IrGa2Al6 in P-62m
functional: hybrid DFT (HSE06)
bulk modulus: 93 GPa

TiCl3, sheet, +2% uniaxial strain along a shortest lattice vector
functional: WC
computed band gap: 0.00 eV

Ce2FeNiN in P4/mmm
functional: DFT-PBEsol
density: 8.118 g/cm³
mean distance to the nearest neighbour: 2.280 Å
lattice constant a: 4.877 Å
lattice constant c: 3.515 Å
mean distance from the Fe site to its 2 nearest neighbours: 1.758 Å

tetragonal CoCu4Ag4 in I4/mmm
functional: hybrid DFT (HSE06)
remark: not the ground state
density of states within about 0.2 eV of the Fermi level: 0.230 states/eV per atom
spin polarisation near the Fermi level: -6.59 %
largest spin moment on one atom: 2.043 μB